{"formula": "O-vacancy complex with 2 N in place of 2 neighboring O, near the interface between amorphous Al2O3 and the amorphous InGaZn4O7 beneath it", "case": "in the amorphous Al2O3, 0.1 Å away from interface 1", "xc": "HISS", "remark": "one site in one model; shallow levels aren't counted; involves a charge at which two N have bonded as N2 or its anion; the defect moves or rebonds away from this site; includes a wider rearrangement of the stack", "q(EF = E_VBM), a-InGaZn4O7 [e]": 6}